Computed values

| compound | space group | case | experiment | method | result |
|---|---|---|---|---|---|
| LaIn2BiTe4 | P2/m | - | - | DFT (r2SCAN) | shear modulus (VRH average) 16.99 GPa; Young's modulus (Voigt–Reuss–Hill average) 42.63 GPa; Poisson's ratio (Hill) 0.254; v_L (polycrystal) 2.863 km s⁻¹; S-wave velocity of the polycrystalline material 1.643 km s⁻¹; Debye temperature from elastic constants 164.8 K |
| W2Mo3HfN6 | No. 156 | - | - | MACE-MPA-0 (machine-learned potential) | shear modulus (VRH average) 176.5 GPa; Young's modulus (Voigt–Reuss–Hill average) 456.7 GPa; elastic modulus C11 566.9 GPa; elastic modulus C12 263.0 GPa; elastic modulus C13 230.6 GPa; elastic modulus C33 754.0 GPa |
| MnY2Mg2S6 | No. 12 | - | - | MACE-MPA-0 (machine-learned potential) | shear modulus (VRH average) 31.26 GPa; Young's modulus (Voigt–Reuss–Hill average) 78.35 GPa; Poisson's ratio (Hill) 0.253; v_L (polycrystal) 5.311 km s⁻¹; S-wave velocity of the polycrystalline material 3.053 km s⁻¹; Debye temperature from elastic constants 364.1 K |
| Pb3S2Se | C2/c | - | - | DFT (r2SCAN) | shear modulus (VRH average) 30.75 GPa; Young's modulus (Voigt–Reuss–Hill average) 77.83 GPa; Poisson's ratio (Hill) 0.266; v_L (polycrystal) 3.544 km s⁻¹; S-wave velocity of the polycrystalline material 2.003 km s⁻¹ |
| V9Mo4 | R-3m | - | - | PET-OMat-S (machine-learned potential) | shear modulus (VRH average) 62.25 GPa; Young's modulus (Voigt–Reuss–Hill average) 169.1 GPa; elastic modulus C11 286.1 GPa; elastic modulus C12 149.1 GPa; elastic modulus C13 157.7 GPa; elastic modulus C33 281.9 GPa |
| Ga6NP5 | No. 156 | - | - | PET-OMat-S (machine-learned potential) | shear modulus (VRH average) 47.99 GPa; Young's modulus (Voigt–Reuss–Hill average) 120.1 GPa; elastic modulus C11 146.4 GPa; elastic modulus C12 52.20 GPa; elastic modulus C13 37.58 GPa; elastic modulus C33 178.0 GPa |
| SiSb4S7 | No. 164 | - | - | rev-vdW-DF2 | shear modulus (VRH average) 25.74 GPa; Young's modulus (Voigt–Reuss–Hill average) 63.19 GPa; elastic modulus C11 99.54 GPa; elastic modulus C12 26.41 GPa; elastic modulus C13 20.53 GPa |
| Mo2Ti2HfN5 | No. 160 | - | - | SevenNet-l3i5 (machine-learned potential) | shear modulus (VRH average) 38.87 GPa; Young's modulus (Voigt–Reuss–Hill average) 111.5 GPa; elastic modulus C11 347.3 GPa; elastic modulus C12 248.5 GPa; elastic modulus C13 246.7 GPa; elastic modulus C33 373.1 GPa |
| Zr2Lu2S7 | No. 227 | - | - | DFT (r2SCAN) | shear modulus (VRH average) 29.03 GPa; Young's modulus (Voigt–Reuss–Hill average) 78.21 GPa; elastic modulus C11 149.2 GPa; elastic modulus C12 53.25 GPa; elastic modulus C44 20.48 GPa |
| RuCoNi | P3m1 | - | - | SevenNet-0 (machine-learned potential) | shear modulus (VRH average) 53.11 GPa; Young's modulus (Voigt–Reuss–Hill average) 148.8 GPa; elastic modulus C11 405.9 GPa; elastic modulus C12 309.0 GPa; elastic modulus C13 159.4 GPa; elastic modulus C33 288.8 GPa |
| Pt2NbCd | No. 123 | - | - | PET-OMAD-S (machine-learned potential) | shear modulus (VRH average) 60.66 GPa; Young's modulus (Voigt–Reuss–Hill average) 162.0 GPa; elastic modulus C11 244.7 GPa; elastic modulus C12 103.8 GPa; elastic modulus C13 137.6 GPa; elastic modulus C33 227.4 GPa |
| GaRhZr | No. 194 | - | - | SevenNet-l3i5 (machine-learned potential) | shear modulus (VRH average) 16.93 GPa; Young's modulus (Voigt–Reuss–Hill average) 48.88 GPa; energy per atom referenced to the P-62m structure 66.99 meV/atom; Poisson's ratio (Hill) 0.443; v_L (polycrystal) 4.411 km s⁻¹; S-wave velocity of the polycrystalline material 1.409 km s⁻¹ |
| SnNiCu2 | No. 123 | - | - | MACE-MPA-0 (machine-learned potential) | shear modulus (VRH average) 46.30 GPa; Young's modulus (Voigt–Reuss–Hill average) 123.8 GPa; elastic modulus C11 165.4 GPa; elastic modulus C12 115.6 GPa; elastic modulus C13 98.19 GPa; elastic modulus C33 186.4 GPa |
| Mn4TaNbO9 | P3c1 | - | - | PET-OMat-S (machine-learned potential) | shear modulus (VRH average) 54.09 GPa; Young's modulus (Voigt–Reuss–Hill average) 143.6 GPa; elastic modulus C11 236.4 GPa; elastic modulus C12 121.0 GPa; elastic modulus C13 83.13 GPa; elastic modulus C33 210.3 GPa |
| Zr3HfAl2C2 | P-3m1 | - | - | SevenNet-l3i5 (machine-learned potential) | shear modulus (VRH average) 61.78 GPa; Young's modulus (Voigt–Reuss–Hill average) 159.0 GPa; elastic modulus C11 210.0 GPa; elastic modulus C12 91.14 GPa; elastic modulus C13 83.94 GPa; elastic modulus C33 184.7 GPa |
| ordered Zn0.5Hg0.5Se | No. 115 | - | - | Stillinger-Weber (force field) | shear modulus (VRH average) 22.55 GPa; Young's modulus (Voigt–Reuss–Hill average) 59.94 GPa; elastic modulus C11 97.72 GPa; elastic modulus C12 36.10 GPa; elastic modulus C13 44.57 GPa; elastic modulus C33 80.06 GPa |
| Y3ScGa4O12 | Pm | on the lattice of Y3ScAl4O12 | - | MACE-MPA-0 (machine-learned potential) | shear modulus (VRH average) 97.10 GPa; Young's modulus (Voigt–Reuss–Hill average) 259.2 GPa; Poisson's ratio (Hill) 0.335; v_L (polycrystal) 7.858 km s⁻¹; S-wave velocity of the polycrystalline material 3.918 km s⁻¹; Debye temperature from elastic constants 602.1 K |
| InSc2SbO6 | No. 146 | - | - | SevenNet-0 (machine-learned potential) | shear modulus (VRH average) 45.48 GPa; Young's modulus (Voigt–Reuss–Hill average) 120.7 GPa; elastic modulus C11 200.6 GPa; elastic modulus C12 117.9 GPa; elastic modulus C13 74.70 GPa; elastic modulus C33 145.2 GPa |
| TaZrScO6 | No. 102 | - | - | MACE-MPA-0 (machine-learned potential) | shear modulus (VRH average) 89.67 GPa; Young's modulus (Voigt–Reuss–Hill average) 232.8 GPa; elastic modulus C11 244.0 GPa; elastic modulus C12 168.3 GPa; elastic modulus C13 129.6 GPa; elastic modulus C33 411.3 GPa |
| carbon dioxide | No. 205 | - | Young's modulus = 13.12 GPa (solid, 80 K) | rev-vdW-DF2 | shear modulus (VRH average) 4.67 GPa; Young's modulus (Voigt–Reuss–Hill average) 12.09 GPa; elastic modulus C11 14.26 GPa; elastic modulus C12 7.55 GPa; elastic modulus C44 5.83 GPa |
| ordered Zn0.4Cd0.2Hg0.4Se0.4Te0.6 | No. 1 | ordered P1 structure with 59% unlike-atom pairs | - | Stillinger-Weber (force field) | shear modulus (VRH average) 20.97 GPa; Young's modulus (Voigt–Reuss–Hill average) 55.51 GPa; highest Gamma-point phonon wavenumber of the calculated cell 296.6 1/cm; energy per atom referenced to the Cm-ordered phase with 54% unlike pairs 3.586 meV/atom; Poisson's ratio (Hill) 0.324; v_L (polycrystal) 3.457 km s⁻¹ |
| BiTi2As | No. 166 | same cell size and shape as Zr2BiAs | - | PET-MAD-S 1.6 (machine-learned potential) | shear modulus (VRH average) 20.19 GPa; Young's modulus (Voigt–Reuss–Hill average) 53.48 GPa; elastic modulus C11 83.79 GPa; elastic modulus C12 36.04 GPa; elastic modulus C13 32.39 GPa; elastic modulus C33 87.75 GPa |
| NiCo2 | No. 164 | - | - | MACE-MPA-0 (machine-learned potential) | shear modulus (VRH average) 105.4 GPa; Young's modulus (Voigt–Reuss–Hill average) 269.6 GPa; elastic modulus C11 368.7 GPa; elastic modulus C12 135.2 GPa; elastic modulus C13 111.6 GPa; elastic modulus C33 377.9 GPa |
| A15 Mo3Ge | Pm-3n | - | - | hybrid DFT (HSE06) | shear modulus (VRH average) 139.5 GPa; Young's modulus (Voigt–Reuss–Hill average) 356.6 GPa; elastic modulus C11 492.9 GPa; elastic modulus C12 154.9 GPa; elastic modulus C44 122.7 GPa; Poisson's ratio (Hill) 0.278 |
| V3RuNi3Si5 | R3m | - | - | MACE-MPA-0 (machine-learned potential) | shear modulus (VRH average) 30.29 GPa; Young's modulus (Voigt–Reuss–Hill average) 84.14 GPa; elastic modulus C11 155.8 GPa; elastic modulus C12 94.78 GPa; elastic modulus C13 116.6 GPa; elastic modulus C33 182.3 GPa |
| SrBa2Br6 | No. 189 | - | - | SevenNet-l3i5 (machine-learned potential) | shear modulus (VRH average) 11.03 GPa; Young's modulus (Voigt–Reuss–Hill average) 29.43 GPa; elastic modulus C11 44.31 GPa; elastic modulus C12 26.81 GPa; elastic modulus C13 20.92 GPa; elastic modulus C33 41.11 GPa |
| Ni4Pt3Fe | No. 71 | - | - | PET-OMat-S (machine-learned potential) | shear modulus (VRH average) 94.82 GPa; Young's modulus (Voigt–Reuss–Hill average) 247.8 GPa; Poisson's ratio (Hill) 0.306; v_L (polycrystal) 4.865 km s⁻¹; S-wave velocity of the polycrystalline material 2.570 km s⁻¹; Debye temperature from elastic constants 367.0 K |
| RuRh6Cr | No. 123 | - | - | SevenNet-l3i5 (machine-learned potential) | shear modulus (VRH average) 104.6 GPa; Young's modulus (Voigt–Reuss–Hill average) 276.4 GPa; elastic modulus C11 334.3 GPa; elastic modulus C12 209.8 GPa; elastic modulus C13 219.7 GPa; elastic modulus C33 344.8 GPa |
| CsRbCaH4 | Cmcm | - | - | PET-OMat-S (machine-learned potential) | shear modulus (VRH average) 9.73 GPa; Young's modulus (Voigt–Reuss–Hill average) 24.47 GPa; Poisson's ratio (Hill) 0.257; v_L (polycrystal) 3.293 km s⁻¹; S-wave velocity of the polycrystalline material 1.883 km s⁻¹; Debye temperature from elastic constants 220.0 K |
| Cu8Hg | No. 139 | - | - | GFN1-xTB (tight binding) | shear modulus (VRH average) 11.06 GPa; Young's modulus (Voigt–Reuss–Hill average) 30.60 GPa; elastic modulus C11 60.44 GPa; elastic modulus C12 29.19 GPa; elastic modulus C13 37.08 GPa; elastic modulus C33 68.62 GPa |
| ZnLaP | No. 194 | - | - | DFT (PBEsol) | shear modulus (VRH average) 61.07 GPa; Young's modulus (Voigt–Reuss–Hill average) 149.7 GPa; elastic modulus C11 175.3 GPa; elastic modulus C12 58.58 GPa; elastic modulus C13 58.70 GPa; elastic modulus C33 124.9 GPa |
| Co4EuP3 | No. 123 | - | - | SevenNet-0 (machine-learned potential) | shear modulus (VRH average) 38.35 GPa; Young's modulus (Voigt–Reuss–Hill average) 103.0 GPa; elastic modulus C11 207.7 GPa; elastic modulus C12 72.08 GPa; elastic modulus C13 76.61 GPa; elastic modulus C33 137.0 GPa |